| Formula | Space group | System | Method | EA [eV] |
|---|---|---|---|---|
| K2CuCoH6 | - | (11-20) film, about 11 Å thick (on the ordered crystal's own axes), with F for the outermost H | PBEsol | 3.47 |
| CdSiSb2 | - | (110) film, about 9 Å thick (on the ordered crystal's own axes), with As for the outermost Sb | HISS | 4.33 |
| ordered In0.2Ga0.8Sb | Imm2, no. 44 | (100) surface, d_slab = 4.4 Å | HSE06 | 3.67 |
| SrZnOTe | P63mc, no. 186 | (11-20) surface, d_slab = 8.3 Å | PBEsol | 2.29 |
| BaHAt | P4/nmm, no. 129 | (100) surface, d_slab = 9.4 Å | HSEsol | 1.46 |
| strontium magnesium oxide (SrMg2O3) | Immm, no. 71 | (010) surface, d_slab = 6.2 Å | PBEsol | 1.91 |
| MgPSe3 | - | 2D form | HSE06 | 3.51 |
| BiAsS3 | Pnma, no. 62 | (001) surface, d_slab = 6.5 Å | HISS | 4.54 |
| tungsten nitride (WN2) | P6422, no. 181 | (10-11) surface, d_slab = 7.9 Å | HISS | 4.81 |
| RbBr2Cl | Cm, no. 8 | (010) surface, d_slab = 5.1 Å | HSE06 | 3.81 |
| ordered La2S0.5Se2.5 | Immm, no. 71 | (100) surface, d_slab = 4.3 Å | PBEsol | 3.02 |
| InBN2 | I-42d, no. 122 | (110) surface, d_slab = 7.9 Å | r²SCAN | 4.08 |